First-principles data

Crystal, Symmetry, System, Method, Remark, Result
Rb2WO4, C2/m, interstitial Rb, r2SCAN with HSE06 band edges, further charges may be stable, N_unpaired (q = +1) 0.00; N_unpaired (q = 0) 1
Cu2HfTe2Se, C2/m, "F on Te's site, site 4i at 0.42 0 0.63, in the growth that favours it most", r2SCAN with HSE06 band edges, -, "defect formation energy ΔH_D,q (q = +1, E_F = E_V) 1.48 eV; defect formation energy ΔH_D,q (q = 0, E_F = E_V) 2.30 eV"
Hf3Ba2O8, No. 12, K-on-Ba substitution, DD-RSH-CAM, -, (+/0) defect level above the top of the valence band 1.98 eV; donor ionization energy (+/0) 5.28 eV; acceptor ionization energy (0/−) 2.10 eV; (0/−) defect level below the bottom of the conduction band 5.16 eV
FeLu6Sb2 (10-10), No. 189, Lu termination above Sb, r2SCAN, -, electron work function 3.20 eV
chalcopyrite BeSiN2, -, "Si on the Be site, in the growth environment that most promotes this defect", r2SCAN with HSE06 band edges, further charges may be stable, "defect formation energy ΔH_D,q (q = +2, E_F = E_V) -5.21 eV; defect formation energy ΔH_D,q (q = 0, E_F = E_V) 3.89 eV"
Pb2O3 (01-18), No. 148, "Pb termination above half a plane of O, half a plane of O, Pb, half a plane of O, Pb, half a plane of O, Pb, 2 O and Pb", r2SCAN, -, directionally averaged tensile surface stress 0.0 N/m
Ba5P4 (1 0 0), No. 62, "2 Ba termination above 2 Ba and P, from the bulk band edges", r2SCAN+rVV10, -, ionization energy 2.21 eV
monoclinic ZrO2, No. 14, Ga-on-Zr substitution neighboring a Sr-on-Zr substitution, r2SCAN, -, binding energy E_b (positive means attraction) for (Ga_{Zr}–Sr_{Zr})′′′ formed from Ga_{Zr}′ + Sr_{Zr}′′ 0.15 eV